Calculated properties

Q: What does HSE give for Ca3CdO4 (Pmmm)?
A: The theoretical VBM–CBM gap is 3.63 eV.

Task: estimate the HSE result for Ni₂Co (Cmcm).
Answer: atomic volume 11.1 Å^3/atom

Q: What does MACE-MPA-0 (machine-learned potential) give for Ag₄Pt₃Sr₂ (Fmmm) (remark: without LO-TO splitting)?
A: The maximum zone-center phonon frequency (no LO-TO splitting) is 172 cm⁻¹.

Q: What does GGA-PBEsol give for CsCl-type InPd (ε_biax = +1.2% in the (110) plane)?
A: The electronic density of states near the Fermi level (within about 0.2 eV) is 0.352 states/eV per atom, the average band velocity magnitude at E_F is 9.928 10⁵ m/s, the E(ε) − E(0) is 1.965 meV/atom and the average in-plane stress (tensile positive) is 2.037 GPa.